Calculated properties

DFT-PBEsol run on RhRuMgSi(110) [F4̄3m, #216], 12.6 Å thick layer (remark: doubtful) finished: average DOS within approximately ±0.2 eV of the Fermi level = 0.590 states/eV per atom
DFT-r2SCAN run on Ti2Pt12ZnGa [I4/mmm] finished: ΔE_f = -0.72 eV atom⁻¹
DFT-PBEsol run on SnPb5S3TeSe2 [Cm] (remark: doubtful: the gap is so narrow that the bands may be crossed or inverted) finished: computed band gap = 0.10 eV
DFT-PBEsol run on NaYSSe [R3m], (11-20) surface, 4.0 Å film finished: valence band maximum below the vacuum level = 5.59 eV